CuYBaTe2Se (Cmcm), 300 K by r2SCAN+rVV10 => median free path (heat carriers) 27 nm, median speed (heat carriers) 1.9 km/s, median lifetime (heat carriers) 14 ps